the gas-phase reaction HfPh4 → HfPh3 + Ph was studied in a collision-limit estimate on ωB97M(2)//PBE0-D3(BJ) (remark: not checked against measurements), where its upper-limit estimate of log10(k$_{∞}$ / s⁻¹) at T = 200 °C equals -23.1, its upper-limit estimate of log10(k$_{∞}$ / s⁻¹) at T = 300 °C equals -15.5 and its upper-limit estimate of log10(k$_{∞}$ / s⁻¹) at T = 400 °C equals -10.2.